Formula; Symmetry; Case; Method; Remark; Result
orthorhombic Ta-Mo compound TaMo; Cmmm, No. 65; +2.4% [100]/[010] shear strain; DFT (PBE); -; "average nearest-neighbor distance 2.765 Å; minimum distance from Ta to its nearest neighbors 2.765 Å; maximum first-shell bond length around tantalum 2.870 Å"
Ni4GeSi3; R3; -1% biaxial strain in the (0001) plane; DFT (PBEsol); -; "unit-cell edge length a 6.300 Å; cell length c 7.988 Å; density 7.107 g/cm³; average nearest-neighbor distance 2.352 Å; minimum distance from Ni to its nearest neighbors 2.330 Å; maximum first-shell bond length around nickel 2.843 Å"
trigonal zirconium hafnium carbide ZrHf₂C₃; P-3m1, No. 164; -; DFT (LDA); doubtful: it includes the strain energy of another functional's geometry; enthalpy of formation -0.99 eV atom⁻¹
wurtzite cadmium selenide; -; +0.75% [11-20]/[1-100] shear strain; DFT (LDA); without LO-TO splitting; top zone-centre optical mode 193 1/cm
rhombohedral MgZnHg₆SeSTe₆; R3m, No. 160; -0.75% (0001) biaxial strain; DFT (PBEsol); -; calculated band gap Eg 0.00 eV
Si3Ge2; R-3m; -; optB88-vdW; -; mean atomic volume 18.3 Å³/atom
Zr2Co2AsSb; R3m; -; PET-OMat-S (machine-learned potential); -; "VRH shear modulus G 79.18 GPa; Hill-averaged Young's modulus 197.0 GPa; C11 228.6 GPa; C12 71.21 GPa; C13 82.25 GPa; C33 226.4 GPa"
orthorhombic Si₃C₂; Imm2, No. 44; -; DFT (LDA); -; mean atomic volume 11.7 Å³/atom
germanium monosulfide (GeS); -; two-dimensional structure; DFT (r2SCAN); -; calculated minimum vertical band gap 2.207 eV
rhombohedral yttrium scandium indium nitride Y₂ScInN₄; R-3m, No. 166; +2% (10-10) biaxial strain; DFT (PBE); doubtful; me* 0.39 m_0
NbNi9Zn2; P4/mmm; -; DFT (PBE); doubtful; "density of states within about 0.4 eV of the Fermi energy 0.831 states/eV per atom; spin polarization near the Fermi level -29.65 %"
orthorhombic Sn₂S₃Se; Imm2, No. 44; -0.75% (001) biaxial strain; HSE06@PBE; -; calculated band gap Eg 1.38 eV